With DD-PBE0, we obtain for an interstitial H2 molecule in amorphous In-Ga-Zn oxide (In:Ga:Zn = 4:2:3) (mean over sites beside voids, Fermi level at the conduction band minimum, against H2 gas) (remark: a learned potential made the glass; not checked against measurements) an E_form (molecular H2, charge 0) of 0.27 eV.
With optB88-vdW//rev-vdW-DF2, we obtain for CH3O/CoAl(110) with mixed Al/Co termination (remark: the same calculation in rev-vdW-DF2 missed its lab check) a formation energy w.r.t. CH4(g) + H2O(g) + H2(g) of -0.08 eV.